Within LAK on r²SCAN geometries, a Zn atom (bonded to 4 O; 3.66 Å from the defect) at interstitial H (charge -1; as H on metal; nearest metals In at 1.7 Å, Ga at 2.9 Å, In at 2.9 Å, Ga at 3.4 Å and Ga at 3.5 Å) in low-density a-InGaZnO4 (ρ = 5.53 g/cm³) (remark: such values missed their lab check; a learned potential made the glass; usually not the lowest form at this charge; includes a lasting rearrangement of the glass) is found to have a quadrupole coupling C_Q of ⁶⁷Zn of 17.2 MHz.